Q: What does vdW-DF give for AuSb [Cmcm] (remark: doubtful: it relaxed to a cell whose proportions differ from the given one's by over 8%)?
A: The density of states within about 0.2 eV of the Fermi level is 0.523 states/eV per atom and the mean Fermi velocity is 7.020 10⁵ m/s.

Task: estimate the LDA (VWN) result for cubic VW [Fd-3m].
Answer: density of states within about 0.2 eV of the Fermi level 0.890 states/eV per atom and mean Fermi velocity 5.210 10⁵ m/s

Q: What does r2SCAN give for CuGa7 [Fm-3m] (on the lattice of AgGa7)?
A: The density of states within about 0.2 eV of the Fermi level is 0.319 states/eV per atom.

Q: What does r2SCAN give for tetragonal CoPd2Sc3 [P4/mmm]?
A: The density of states within about 0.2 eV of the Fermi level is 0.507 states/eV per atom, the spin polarisation near the Fermi level is 12.31 % and the largest spin moment on one atom is 1.457 μB.

Q: What does WC give for NTi2Zn MAX phase?
A: The density of states within about 0.2 eV of the Fermi level is 0.550 states/eV per atom.

Q: What does mBEEF give for trigonal CoFe2 [P-3m1] ((0001) biaxial strain, ε = +3%)?
A: The density of states within about 0.2 eV of the Fermi level is 0.418 states/eV per atom, the spin polarisation near the Fermi level is -32.82 % and the largest spin moment on one atom is 2.898 μB.

Q: What does LDA give for cubic AgIrPtSc [F-43m]?
A: The density of states within about 0.2 eV of the Fermi level is 0.651 states/eV per atom and the mean Fermi velocity is 4.349 10⁵ m/s.

Task: estimate the LDA (VWN) result for tetragonal AsCuPdSe [P4/nmm].
Answer: density of states within about 0.2 eV of the Fermi level 0.346 states/eV per atom

Task: estimate the r2SCAN result for orthorhombic AuPd4 [Immm].
Answer: density of states within about 0.2 eV of the Fermi level 1.731 states/eV per atom

Task: estimate the r2SCAN result for hexagonal Ga3Ge2IrMg3 [P-62m] (remark: doubtful).
Answer: density of states within about 0.2 eV of the Fermi level 0.364 states/eV per atom

Q: What does PBEsol give for BaCa [P4/mmm]?
A: The density of states within about 0.2 eV of the Fermi level is 1.701 states/eV per atom, the mean Fermi velocity is 2.493 10⁵ m/s, the Drude plasma energy (mean over directions) is 2.591 eV and the resistivity times mean free path, ρλ (mean over directions) is 19.86 10⁻¹⁶ Ω m².

Task: estimate the r2SCAN+SOC result for orthorhombic GaGe3Ti2 [Amm2] ((001) biaxial strain, ε = +2.4%).
Answer: density of states within about 0.2 eV of the Fermi level 0.331 states/eV per atom, energy relative to the unstrained cell 15.96 meV/atom and mean in-plane stress, positive in tension 6.372 GPa

Q: What does r2SCAN give for tetragonal GeOSc [P4/nmm] (remark: doubtful)?
A: The density of states within about 0.2 eV of the Fermi level is 0.356 states/eV per atom.

Q: What does r2SCAN+SOC give for Mg5PdZn [P4/mmm]?
A: The density of states within about 0.2 eV of the Fermi level is 0.362 states/eV per atom.

Task: estimate the vdW-DF2 result for BaAgZn2Ga [Imm2] (at 1 GPa).
Answer: density of states within about 0.2 eV of the Fermi level 0.566 states/eV per atom

Task: estimate the WC result for tetragonal Ag2PbTe4Zn [I-42m] (at 3 gigapascals).
Answer: density of states within about 0.2 eV of the Fermi level 0.311 states/eV per atom

Task: estimate the LDA result for monoclinic Mo2ReSSe5 [Cm] ((001) biaxial strain, ε = -0.8%).
Answer: density of states within about 0.2 eV of the Fermi level 0.490 states/eV per atom

Q: What does HSE12s give for trigonal Mo3S2Se4 [P-3m1]?
A: The density of states within about 0.2 eV of the Fermi level is 0.339 states/eV per atom.

Q: What does HSEsol give for tetragonal AlFeRh2 [P4/mmm]?
A: The density of states within about 0.2 eV of the Fermi level is 0.197 states/eV per atom, the spin polarisation near the Fermi level is -29.20 % and the largest spin moment on one atom is 3.608 μB.

Q: What does LDA give for tetragonal Hf2PdSb3 [P-4m2]?
A: The density of states within about 0.2 eV of the Fermi level is 0.533 states/eV per atom.

Task: estimate the r2SCAN+rVV10 result for orthorhombic FeNi5 [Cmmm].
Answer: density of states within about 0.2 eV of the Fermi level 0.681 states/eV per atom, spin polarisation near the Fermi level -55.82 % and largest spin moment on one atom 3.150 μB

Q: What does PBEsol give for rhombohedral CSnY2 [R-3m]?
A: The density of states within about 0.2 eV of the Fermi level is 0.369 states/eV per atom, the mean Fermi velocity is 5.193 10⁵ m/s, the shear modulus (Hill average) is 51.19 GPa, the Young's modulus (Hill average) is 127.4 GPa, the elastic constant C11 is 160.9 GPa and the elastic constant C12 is 47.98 GPa.

Q: What does v2-sregTM give for rhombohedral ordered PbSi0.25Ge0.75 [R3m]?
A: The density of states within about 0.2 eV of the Fermi level is 0.382 states/eV per atom.

Q: What does LDA give for rhombohedral AgGaSrZn [R3m] (lattice parameters set to SrPdZnGa values)?
A: The density of states within about 0.2 eV of the Fermi level is 0.486 states/eV per atom and the mean Fermi velocity is 5.898 10⁵ m/s.

Q: What does r2SCAN+SOC give for monoclinic Bi2HgInP2 [Pm]?
A: The density of states within about 0.2 eV of the Fermi level is 0.418 states/eV per atom.

Task: estimate the PBEsol result for orthorhombic In3Zr5 [Cmmm] (lattice parameters set to Ti5In3 values).
Answer: density of states within about 0.2 eV of the Fermi level 0.737 states/eV per atom

Task: estimate the BEEF-vdW result for hexagonal C2GeTi4Zn [P-6m2] (lattice parameters set to Ti4C2GeSn values).
Answer: density of states within about 0.2 eV of the Fermi level 0.537 states/eV per atom

Q: What does PBEsol give for rhombohedral ordered Sn0.375Ge0.625 [R3m]?
A: The density of states within about 0.2 eV of the Fermi level is 0.119 states/eV per atom.

Q: What does r2SCAN give for D019 Ni3Sn (uniaxial ε_[1-100] = +2.4%, ε_⊥ = 0)?
A: The density of states within about 0.2 eV of the Fermi level is 0.603 states/eV per atom, the energy relative to the unstrained cell is 6.352 meV/atom and the uniaxial stress, positive in tension is 6.476 GPa.

Q: What does HSE06 give for trigonal K2SSnTe2 [P3m1]?
A: The density of states within about 0.2 eV of the Fermi level is 0.719 states/eV per atom, the elastic constant C11 is 16.91 GPa, the elastic constant C12 is 31.08 GPa, the elastic constant C13 is 17.25 GPa, the elastic constant C33 is 54.70 GPa and the elastic constant C44 is 15.51 GPa.

Task: estimate the PBEsol result for tetragonal OSbTaY [P4/nmm].
Answer: density of states within about 0.2 eV of the Fermi level 0.554 states/eV per atom

Q: What does optB88-vdW give for Al3Co2 [P-3m1]?
A: The density of states within about 0.2 eV of the Fermi level is 0.801 states/eV per atom, the shear modulus (Hill average) is 77.56 GPa, the Young's modulus (Hill average) is 196.4 GPa, the elastic constant C11 is 240.4 GPa, the elastic constant C12 is 98.35 GPa and the elastic constant C13 is 74.11 GPa.